Simulation summary

YIr (P63/mmc)
functional: PET-OMat-S (machine-learned potential)
C$_{44}$: 40.78 GPa
ν$_{VRH}$: 0.332
longitudinal sound velocity v$_l$ (polycrystalline): 4.009 km s⁻¹
polycrystalline transverse sound velocity: 2.010 km s⁻¹
Θ$_D$ (elastic): 235.7 K

VTa3Nb2C3 (P3m1)
functional: PET-OMat-S (machine-learned potential)
C$_{44}$: 73.25 GPa
ν$_{VRH}$: 0.310
longitudinal sound velocity v$_l$ (polycrystalline): 5.649 km s⁻¹
polycrystalline transverse sound velocity: 2.965 km s⁻¹
Θ$_D$ (elastic): 413.7 K

HfZrTiN$_2$ (R3m, #160)
functional: PET-OMAD-S (machine-learned potential)
C$_{44}$: 90.04 GPa
ν$_{VRH}$: 0.277
longitudinal sound velocity v$_l$ (polycrystalline): 6.084 km s⁻¹
polycrystalline transverse sound velocity: 3.381 km s⁻¹
Θ$_D$ (elastic): 477.6 K

MgZrZn2 (P4/mmm)
functional: PET-MAD-S 1.6 (machine-learned potential)
C$_{44}$: 64.32 GPa
ν$_{VRH}$: 0.299
longitudinal sound velocity v$_l$ (polycrystalline): 4.606 km s⁻¹
polycrystalline transverse sound velocity: 2.467 km s⁻¹
Θ$_D$ (elastic): 313.3 K